Computed values

With r²SCAN+rVV10, we obtain for adsorbed OH on a bare monoclinic ZrO2 (-111) surface (undissociated, 0.75 molecules/nm²) a shortest bond from adsorbate O to surface Zr of 2.17 Å and a maximum change in O–H bond length upon adsorption of -0.009 Å.